According to r2SCAN-D4/SMD//B3LYP-D4, the rupture of the Si–N linkage of Si(NHSiH3)2(OH)-NHSiH3, a molecular model of silicon nitride, by HF together with HCl in aqueous medium (3 further explicit waters, etchant at 1 mol/L, its parts already together, associative path) (remark: this method missed its lab check) has a Gibbs energy of the second intermediate relative to the separated reactants (adduct, 25 °C) of -14.2 kJ/mol and a Gibbs energy of the third intermediate relative to the separated reactants (adduct, 25 °C) of -30.8 kJ/mol.